BaGe3O9Zr in No. 188 was studied in DFT (r2SCAN), where its largest shear thickness coupling k2 equals 0.1 %, its largest clamped film e31f equals 0.07 C/m² and its largest harvesting figure equals 0.06 GPa.
Within r2SCAN+U, F6MoZn in No. 148 is found to have a mean on site force constant (Zn) of 165 N/m, a mean on site force constant (Mo) of 584 N/m and a mean on site force constant (F) of 119 N/m.
Within r2SCAN+rVV10, CuS2SrTeY in No. 63 (remark: has imaginary modes) is found to have a most imaginary phonon frequency of -23 cm-1, a highest phonon frequency of 303 cm-1 and a highest longitudinal phonon frequency at gamma of 303 cm-1.
Within HSE06 + SOC, electrons in Ba8HfTi7O24 in I4mm is found to have a Seebeck coefficient at 600 K (doping 1e+18 per cm³) of -584 μV/K, a Seebeck coefficient at 600 K (doping 1e+19 per cm³) of -386 μV/K, a Seebeck coefficient at 600 K (doping 1e+20 per cm³) of -188 μV/K and a Seebeck coefficient at 600 K (doping 1e+21 per cm³) of -46 μV/K.